First-principles data

compound & system & functional & remark & quadrupole coupling C_Q of ¹⁷O [MHz] & field-gradient asymmetry η \\
\hline
reduced-density amorphous InGaZnO$_4$ (ρ = 4.75 g cm⁻³) & O atom (bonded to 2 In and 1 Ga; 3.14 Å from the defect) at interstitial H (charge -1; as a hydroxyl; nearest metals Zn at 2.5 Å, In at 2.9 Å, Ga at 3.3 Å, Ga at 3.4 Å and Zn at 3.6 Å) & r²SCAN & such values missed their lab check; a learned potential made the glass; it may ionize in a larger cell; metals trap two of the electrons, and in HSE06 such forms are almost never as stable as charge +1 & 4.83 & 0.15 \\